Simulation summary

Ag8Se (I4/mmm)
functional: r²SCAN+rVV10
calculated density: 9.94 g/cm^3
E_compound − E_competing phases: 37 meV atom⁻¹
atomization energy per atom: 3.11 eV/atom
density of states at the Fermi level: 0.22 per eV per atom

BaSi7P10 (P1)
functional: DFT (r2SCAN)
calculated density: 2.88 g/cm^3
E_compound − E_competing phases: -41 meV atom⁻¹
atomization energy per atom: 4.19 eV/atom

AlSc3B4 (P-6m2)
functional: DFT (r2SCAN)
calculated density: 3.35 g/cm^3
E_compound − E_competing phases: 67 meV atom⁻¹
atomization energy per atom: 5.79 eV/atom
density of states at the Fermi level: 0.52 per eV per atom

DyCN2F (Cmcm)
functional: r²SCAN+rVV10
calculated density: 6.39 g/cm^3
E_compound − E_competing phases: 11 meV atom⁻¹